{"formula": "KZnNpO₅", "sg": "#15", "xc": "r2SCAN shifted to the HSE06 gap", "refractive index at 589 nm (at 7° from a)": 2.13, "refractive index at 589 nm (along b)": 2.14, "refractive index at 589 nm (nearly perpendicular to the ab plane)": 2.16}
{"formula": "CoTi2O2(PO4)2", "sg": "P21/c", "xc": "r2SCAN+U shifted to the HSE06 gap", "refractive index at 589 nm (at 43° from a)": 1.89, "refractive index at 589 nm (along b)": 1.92, "refractive index at 589 nm (at 13° from c)": 2.12}
{"formula": "Ca5As4", "sg": "Cmce", "xc": "r2SCAN+rVV10 shifted to the HSE06 gap", "refractive index at 589 nm (along a)": 3.30, "refractive index at 589 nm (along b)": 3.22, "refractive index at 589 nm (along c)": 3.30}
{"formula": "Cs3RbAu2H6", "sg": "P-3m1", "xc": "r2SCAN+rVV10 shifted to the HSE06 gap", "refractive index at 589 nm (across c)": 2.04, "refractive index at 589 nm (along c)": 1.91}
{"formula": "CuInHfS₃", "sg": "#63", "xc": "r2SCAN shifted to the HSE06 gap", "refractive index at 589 nm (along a)": 3.54, "refractive index at 589 nm (along b)": 3.35, "refractive index at 589 nm (along c)": 3.59}
{"formula": "ZrP₂S₆", "sg": "#43", "xc": "r2SCAN+rVV10 shifted to the HSE06 gap", "refractive index at 589 nm (along a)": 2.36, "refractive index at 589 nm (along b)": 2.47, "refractive index at 589 nm (along c)": 2.64}
{"formula": "Sr2FeRuO6", "sg": "C2/m", "xc": "r2SCAN+U shifted to the HSE06 gap", "refractive index at 589 nm (at 27° from a)": 2.69, "refractive index at 589 nm (at 43° from c)": 2.69, "refractive index at 589 nm (at 33° from b)": 2.80}
{"formula": "Ca2Cr(PO4)2·2H2O", "sg": "P-1", "xc": "r2SCAN+U shifted to the HSE06 gap", "refractive index at 589 nm (at 41° from a)": 1.63, "refractive index at 589 nm (at 45° from c)": 1.65, "refractive index at 589 nm (at 49° from a)": 1.67}
{"formula": "ordered AuI₀.₇₅Cl₀.₂₅", "sg": "#35", "xc": "r2SCAN+rVV10 shifted to the HSE06 gap", "refractive index at 589 nm (along a)": 2.77, "refractive index at 589 nm (along b)": 2.73, "refractive index at 589 nm (along c)": 2.72}
{"formula": "CaAgScTe₃", "sg": "#11", "xc": "r2SCAN+rVV10 shifted to the HSE06 gap", "refractive index at 589 nm (at 38° from c)": 3.65, "refractive index at 589 nm (along b)": 3.75, "refractive index at 589 nm (at 52° from a)": 3.84}
{"formula": "Rb₂Ge₃Br₈", "sg": "#12", "xc": "r2SCAN+rVV10 shifted to the HSE06 gap", "refractive index at 589 nm (at 8° from a)": 2.12, "refractive index at 589 nm (along b)": 2.17, "refractive index at 589 nm (nearly perpendicular to the ab plane)": 2.19}
{"formula": "K₃PaV₂Se₆", "sg": "#12", "xc": "r2SCAN+rVV10 shifted to the HSE06 gap", "refractive index at 589 nm (perpendicular to the ab plane)": 2.36, "refractive index at 589 nm (along b)": 2.83, "refractive index at 589 nm (along a)": 2.88}
{"formula": "Cs2Rb3AtO6", "sg": "C2/m", "xc": "r2SCAN shifted to the HSE06 gap", "refractive index at 589 nm (along a)": 1.84, "refractive index at 589 nm (along b)": 1.86, "refractive index at 589 nm (perpendicular to the ab plane)": 1.88}
{"formula": "SrAlOsO₅", "sg": "#15", "xc": "r2SCAN shifted to the HSE06 gap", "refractive index at 589 nm (perpendicular to the bc plane)": 2.20, "refractive index at 589 nm (along b)": 2.20, "refractive index at 589 nm (along c)": 3.16}
{"formula": "KMgNiCl6", "sg": "C2", "xc": "r2SCAN+U+rVV10 shifted to the HSE06 gap", "refractive index at 589 nm (along b)": 1.02, "refractive index at 589 nm (at 39° from a)": 1.25, "refractive index at 589 nm (at 36° from c)": 1.68}
{"formula": "VSeBr", "sg": "#12", "xc": "r2SCAN+rVV10 shifted to the HSE06 gap", "refractive index at 589 nm (perpendicular to the bc plane)": 2.52, "refractive index at 589 nm (along b)": 3.14, "refractive index at 589 nm (along c)": 3.48}